BiScO3 in Pm-3m, no. 221 was studied in GW (G0W0@PBE), where its calculated bandgap energy equals 1.01 eV. YAgO2 in P-6m2 (started as P-6m2) was studied in WC, where its V/N equals 15.7 Å³/atom. Within DFT-PBE, In3Ga2AlN6 in P3m1, no. 156 is found to have a calculated bandgap energy of 0.26 eV. Within GW (G0W0@PBE), Al2PAs in Pmn2_1, no. 31 (+1.6% biaxial strain in the (001) plane) is found to have a calculated bandgap energy of 2.35 eV. BaCaTi2O6 in P4/mmm, no. 123 (at 8 GPa) was studied in DFT-r2SCAN, where its V/N equals 11.6 Å³/atom. InGaAl2O6 in R3, no. 146 was studied in optB88-vdW, where its direction-averaged hole mass m_h (harmonic mean) equals 1.809 mₑ. Within DFT-PBE, MnV2CSn in P4/mmm, no. 123 is found to have a largest atomic spin magnetic moment of 2.600 μ_B. Al2NP in P3m1, no. 156 (-2.25% biaxial strain in the (10-10) plane) was studied in MACE-MPA-0 (machine-learned potential), where its softest optical mode frequency at q = 0 (negative if unstable) equals 159.1 1/cm. Within DFT-r2SCAN, ThCu2Pb2 in P4/nmm, no. 129 is found to have a V/N of 22.2 Å³/atom. RbGaF4 in I-4m2, no. 119 (on the lattice of CsGaF4) was studied in PET-MAD-S 1.6 (machine-learned potential), where its shear modulus (VRH average) equals 2.73 GPa, its isotropic Young's modulus in the Voigt–Reuss–Hill (VRH) scheme equals 7.40 GPa, its stiffness matrix element C11 equals 17.13 GPa, its stiffness matrix element C12 equals 13.09 GPa, its stiffness matrix element C13 equals 2.83 GPa and its stiffness matrix element C33 equals 11.07 GPa. Within PET-MAD-S 1.6 (machine-learned potential), HfS in P6_3mc, no. 186 is found to have a shear modulus (VRH average) of 31.19 GPa, an isotropic Young's modulus in the Voigt–Reuss–Hill (VRH) scheme of 85.46 GPa, a total energy with respect to the P-6m2 structure of 580.7 meV/atom and a ν (Hill average) of 0.370. Au2Zr2MnF14 in C2/m was studied in PBE+U, where its calculated band gap on the k-point mesh, which may exceed the true gap (0 if below 0.1 eV) equals 0.59 eV.